Computed values

r2SCAN meta-GGA gives MoCr4Ir in F-43m an absolute value of eQV_zz/h at the chromium nucleus of 7.52 MHz and a highest zero-field quadrupole resonance frequency of the Cr nuclei of 3.76 MHz.